According to r²SCAN+rVV10//rev-vdW-DF2, the overall reaction RhF6(g) + 3 Zn(C2H5)2(g) → Rh(s) + 3 ZnF2(g) + 3 C2H4(g) + 3 C2H6(g) (remark: this method missed its lab check, putting depositions too far uphill) has a reaction energy (electronic) of -7.96 eV, a Gibbs free energy of reaction at 200 °C and 1 bar partial pressure of each gas of -11.29 eV, a Gibbs free energy of reaction at 300 °C and 1 bar partial pressure of each gas of -11.95 eV and a Gibbs free energy of reaction at 400 °C and 1 bar partial pressure of each gas of -12.59 eV. At the optB88-vdW//rev-vdW-DF2 level, the reaction Pt(acac)2(g) + 8 O2(g) → Pt(s) + 10 CO2(g) + 7 H2(g) (acac: acetylacetonate) (remark: this method missed its lab check, putting depositions too far uphill) shows a reaction energy (electronic) of -31.35 eV, a Gibbs free energy of reaction at 200 °C and 1 bar partial pressure of each gas of -37.06 eV, a Gibbs free energy of reaction at 300 °C and 1 bar partial pressure of each gas of -38.00 eV and a Gibbs free energy of reaction at 400 °C and 1 bar partial pressure of each gas of -38.96 eV.